Simulation summary

Si–O bond scission in Si(OSiH₃)F₂-OSiH₃, a molecular model of SiO₂, via acidic hydrolysis with H₃O⁺ in water, A-type (associative) path, +1 explicit H2O, 1 M etchant by ωB97M-V/SMD//B3LYP-D4 (remark: this method missed its lab check; with so few waters the separated reactants lie too high, so the etchant seems too reactive) -> electronic energy of the hydrogen-transfer transition state (TS3) referenced to the infinitely separated reactants 36.4 kJ/mol, electronic energy ΔE of the fourth reaction intermediate (adduct) referenced to infinitely separated reactants 17.5 kJ/mol, ΔE_elec of the adduct Int5 relative to infinitely separated reactants 17.5 kJ/mol, electronic energy of the fourth saddle point (Si–O dissociation step) relative to the separated-reactant asymptote 20.4 kJ/mol, product complex (PC) electronic energy relative to infinitely separated reactants -4.1 kJ/mol